Nd4Mg3Co2 (P2/m) by DFT-LDA => volume 23.5 Å³/atom
Y2MnCo2 (Cmce) by r2SCAN meta-GGA => volume 19.0 Å³/atom
Ag8RuV7F48 (R-3) by r2SCAN meta-GGA => bulk modulus 17 GPa
NaSbI4 (P2/c) by r²SCAN+rVV10 => bulk modulus 12 GPa